Calculated properties

TiN(111) with θ(O) = 1 at the next N sites and θ(H) = 1/3 on top of the O, 3-hexyne adsorbed, simulation cell cross-section 0.93 nm²; r2SCAN+rVV10; minimum interatomic distance between C of the adsorbed molecule and H of the substrate surface: 2.09 angstrom; net QTAIM (Bader) charge of the adsorbed species: 0.05 e
a-Si3N4 with an areal density of 4.3 per nm² for NH2 and 4.3 per nm² for NH, dicarbonyl(cyclopentadienyl)(ethyl)ruthenium adsorbed, simulation cell cross-section 1.16 nm²; r2SCAN+rVV10 (remark: one patch of a glass that a learned potential made; the slab has a lower form); minimum interatomic distance between C of the adsorbed molecule and H of the substrate surface: 2.48 angstrom; net QTAIM (Bader) charge of the adsorbed species: -0.03 e
amorphous HfO2 with 6.7 OH per 100 Å² of surface, tricarbonyl(trimethylenemethane)ruthenium adsorbed on a full inhibitor layer of (dimethylamino)trimethylsilane (bound by SiMe3(NMe2) + H* → SiC3H9* + C2H7N; 2.5 per nm²), less one molecule per cell,, simulation cell cross-section 1.19 nm²; r2SCAN+rVV10 (remark: one patch of a glass that a learned potential made); minimum interatomic distance between C of the adsorbed molecule and H of the substrate surface: 2.45 angstrom; h(Ru) of the precursor above the uppermost heavy atom of the unperturbed layer: -0.9 angstrom; net QTAIM (Bader) charge of the adsorbed species: -0.01 e
4H-SiC(0001), with one H on each top Si atom, aniline adsorbed, 0.98 nm² cell; r2SCAN+rVV10 (remark: on the hexagonally stacked one of this polytype's two terraces); minimum interatomic distance between C of the adsorbed molecule and H of the substrate surface: 2.81 angstrom; net QTAIM (Bader) charge of the adsorbed species: 0.01 e